With DD-r²SCAN + one-dimensional multiphonon theory with HSE06 coupling, we obtain for a substitutional Cu impurity at the Ti site (Cu_Ti) in anatase (titanium(IV) oxide) (net spin 5 μB at charge +2 and 4 μB at charge +1) (remark: the same atoms are lower as another defect; the host also self-traps holes; from an extrapolated curve; such values missed their lab check badly, and real capture can be far faster) a direct multiphonon capture cross-section at 300 K (hole capture at charge +1) of 1.4e-15 cm².